Simulation summary

Q: What does r2SCAN meta-GGA give for orthorhombic CoVAs in Pnma?
A: The calculated least direct gap is 0.37 eV.

Q: What does evGW0 from r2SCAN give for tetragonal BeMgTe2 in I-42d?
A: The least direct gap by evGW0 is 3.69 eV.